GeMoSi<sub>3</sub>W(010) surface (Amm2), 6.8 Å slab by PET-MAD-S 1.6 (machine-learned potential) → surface formation energy 2.0 J m-2
Cd2P3Cl (C2/c), (001) surface, 15.1 Å film by PBEsol (remark: doubtful: it includes the strain energy of another functional's geometry) → surface formation energy 0.9 J m-2
AsBiO<sub>4</sub>(001) surface (I4<sub>1</sub>/a), 11.6 Å slab by BLYP (remark: doubtful: it includes the strain energy of another functional's geometry) → surface formation energy 0.3 J m-2
In(001) surface (Cmce), 12.6 Å slab by LDA (remark: doubtful: it includes the strain energy of another functional's geometry) → surface formation energy 0.5 J m-2; vs experiment: In (I4/mmm): mean surface energy = 0.63 J/m² (generally measured just below the melting point)
CoCdAs (P4/nmm), (100) surface, 10.0 Å film by PBEsol → surface formation energy 0.8 J m-2
NiCu2 (Immm), (010) surface, 10.6 Å film by r²SCAN → surface formation energy 2.1 J m-2
GeO<sub>4</sub>Si(001) surface (P2<sub>1</sub>/c), 9.4 Å slab by SevenNet-0+D3(BJ) (machine-learned potential) → surface formation energy 1.9 J m-2
NiPtSi<sub>2</sub>(110) surface (P4mm), 9.2 Å slab by PET-OMat-S (machine-learned potential) (remark: doubtful: the cells may differ in a second way, such as a distortion that only some of them made, so their differences needn't come from the stated change) → surface formation energy 0.7 J m-2
Cd<sub>2</sub>MgTe<sub>3</sub>(010) surface (Imm2), 13.7 Å slab by PET-OMAD-S (machine-learned potential) → surface formation energy 0.3 J m-2
In2GaN3 (P3m1), (11-20) surface, 5.1 Å film by PBEsol → surface formation energy 1.5 J m-2
PdPtSi<sub>2</sub>(010) surface (P2<sub>1</sub>/m), 3.6 Å slab by r²SCAN (remark: doubtful: it includes the strain energy of another functional's geometry) → surface formation energy 1.3 J m-2
LiPZn(110) surface (F-43m), 6.1 Å slab by PBE → surface formation energy 0.6 J m-2
HfS<sub>4</sub>Sn(110) surface (Imma), 10.4 Å slab by PBE → surface formation energy 0.3 J m-2
Ge3Si2C (Cm), (010) surface, 7.2 Å film by PBE (remark: doubtful: it includes the strain energy of another functional's geometry) → surface formation energy 0.9 J m-2
scotlandite (O<sub>3</sub>PbS), (010) surface, 8.1 Å slab by r²SCAN → surface formation energy 0.5 J m-2
rutile O<sub>2</sub>V(001) surface, 6.8 Å slab by revPBE (remark: doubtful: it includes the strain energy of another functional's geometry) → surface formation energy 1.0 J m-2
CdZnS2 (R3m), (11-20) surface, 7.9 Å film by Stillinger-Weber (force field) → surface formation energy 1.0 J m-2
AlN<sub>2</sub>Ti(11-20) surface (P3m1), 9.5 Å slab by PBEsol → surface formation energy 1.8 J m-2
fcc Pd(001) surface, 3.9 Å slab by PBEsol → surface formation energy 1.9 J m-2; vs experiment: Pd (fcc, Fm-3m): mean surface energy = 2.1 J/m²
Bi<sub>2</sub>Sb<sub>2</sub>Se<sub>3</sub>Te<sub>3</sub>(010) surface (Cm), 6.3 Å slab by PET-OMAD-S+D3(BJ) (machine-learned potential) → surface formation energy 0.8 J m-2
α-Ti (P63/mmc), (10-10) surface, 12.7 Å film by EAM (force field) → surface formation energy 1.4 J m-2; vs experiment: Ti (P63/mmc): mean surface energy = 1.7 J/m²
Fe2Ni3 (C2/m), (100) surface, 3.6 Å film by LDA (remark: doubtful: it includes the strain energy of another functional's geometry) → surface formation energy 3.3 J m-2
Ag<sub>2</sub>BaSe<sub>4</sub>Sn(001) surface (I222), 8.6 Å slab by PBE → surface formation energy 0.2 J m-2
CIn<sub>2</sub>Te(11-20) surface (R3m), 8.0 Å slab by r²SCAN (remark: doubtful: it includes the strain energy of another functional's geometry) → surface formation energy 0.5 J m-2